Crystal & Space group & Functional & Magnetic moment per atom [μB/atom] \\
\hline
CdCr$_{2}$Te$_{4}$ & Fd-3m & DFT-r2SCAN & 0.86 \\